First-principles data

tetragonal Pt2Pd8MgInGe2 [I4/mmm]
functional: r2SCAN+rVV10
calculated bandgap: 0.00 eV

GaAl3P2Sb2 [Amm2]
functional: DFT (PBEsol)
V/N: 24.4 Å³ per atom